Simulation summary

| formula | space group | case | method | remark | result | measured |
|---|---|---|---|---|---|---|
| Nb3VS8 | Imm2 | - | rVV10 | - | formation energy -1.12 eV per atom | - |
| ordered TiPtS0.5Se3.5 | P3m1 | S_Se^0 center (site 4 of 7), 36-atom supercell, elemental reference states | HSE06+D3(BJ) | doubtful: it includes the strain energy of another functional's geometry | formation energy -0.09 eV | - |
| TiSi7C8 | P3m1 | N_C center (site 4 of 8), 12.5% N doping | PBEsol | doubtful | net spin moment of the cell 0.111 μB; largest spin moment on one atom 0.059 μB | - |
| AgBC4N4 | P-43m | Pt substituting for Ag, 1 in 4 | PBEsol | - | substitution energy 1.62 eV | - |
| InSn5GaBi | P4/mmm | - | PBEsol+D3 | doubtful: it includes the strain energy of another functional's geometry | formation energy 0.02 eV per atom | - |
| LaCo | P21/m | - | LDA | - | volume 19.8 Å³ per atom | - |
| Y3CuGeS7 | P63 | As substituting for S (site 3 of 3), 1 in 14 | PBEsol | doubtful | net spin moment of the cell 0.331 μB; largest spin moment on one atom 0.070 μB | - |
| AlZrTaO6 | P42nm | neutral O vacancy (site 3 of 3), 36-atom cell | HSEsol | - | calculated widest gap near the Fermi level 2.719 eV; calculated gap between filled and empty levels 1.236 eV | - |
| RhCo4 | R-3m | - | r2SCAN | - | magnetic moment 1.66 μB per atom | - |
| Ir3InAl2 | P4/mmm | neutral N interstitial, 24-atom cell, from the pure elements | BLYP | doubtful: it includes the strain energy of another functional's geometry | formation energy 3.58 eV | - |
| ordered AlP0.375As0.5Sb0.125 | Pm | V_Sb^0 center, 64-atom supercell | HSE06 | - | calculated widest gap near the Fermi level 0.703 eV; calculated gap between filled and empty levels 0.575 eV; net spin moment of the cell 1 μB; largest spin moment on one atom 0.092 μB | - |
| Ti2NiZn5 (100) surface | I4/mmm | 7.7 Å thick film | r2SCAN | - | density of states within about 0.2 eV of the Fermi level 0.508 states/eV per atom; spin polarisation near the Fermi level 12.77 %; largest spin moment on one atom 1.287 μB | - |
| 8H-SiC | - | Sn_Si center (site 4 of 4), 3.12% Sn doping | HSE06 | - | calculated widest gap near the Fermi level 2.510 eV; calculated gap between filled and empty levels 2.510 eV | undoped SiC (8H, P63mc): band gap = 2.86 eV (indirect, exciton gap) |
| CdVO3 | Pnma | (100) surface, 7.1 Å film | r²SCAN+D3(BJ) | - | electron affinity 3.50 eV | - |
| CaCdPH | P63mc | (11-20) surface, 6.3 Å film | r2SCAN | - | surface energy 0.77 J/m² | - |
| A15 Mo3Ge | - | Zr_Mo center, substituted fraction x = 1/24 | r2SCAN | - | substitution energy -0.51 eV | - |
| Sc4In3N7 | Imm2 | As_N center (site 3 of 7), substituted fraction x = 1/14 | MACE-MPA-0 (machine-learned potential) | - | substitution energy 3.36 eV | - |
| Co2Ni | I4/mmm | - | PBEsol+DMFT | - | calculated band gap 0.00 eV | - |
| LaCu2F6 (110) surface | C2/m | 14.7 Å thick film | HISS | - | largest spin moment on one atom 0.793 μB | - |
| ordered Ga0.5Al0.5N | - | (010)-oriented film, approximately 8 Å thick | LDA | - | electron affinity 3.52 eV | - |
| Ca2RuNiGe2 | P-4m2 | - | AM05 | - | density of states within about 0.4 eV of the Fermi level 0.647 states/eV per atom | - |
| Zr5FePt2 | Pbam | - | PBEsol | - | lowest optical phonon at the zone centre (negative if imaginary) 39.15 cm⁻¹ | - |
| ordered ZrIn0.5Al0.125Ga0.375 | I4/mmm | - | PET-MAD-S 1.6 (machine-learned potential) | - | transverse speed of sound in a polycrystal 2.498 km/s; elastic Debye temperature 303.9 K | - |
| InGaNSb (100) surface | Pmn21 | 7.6 Å thick film | HSE06 | - | calculated band gap 1.42 eV | - |